First-principles data

an O vacancy near the interface of amorphous Al2O3 on amorphous In3GaZn2O8, 4.2 Å into the amorphous In3GaZn2O8 from interface 2, at a site bonded to 3 In by HISS (remark: one site in one model; shallow levels aren't counted; the defect moves or rebonds away from this site; a lower structure may be missing) -> stable charge state across the a-In$_3$GaZn$_2$O$_8$ band gap 2 e
an O vacancy with added Cl near the interface of amorphous HfO2 on amorphous In3GaZn2O8, 0.5 Å into the amorphous In3GaZn2O8 from interface 1 by HSE (remark: one site in one model; shallow levels aren't counted) -> stable charge state across the a-In$_3$GaZn$_2$O$_8$ band gap 1 e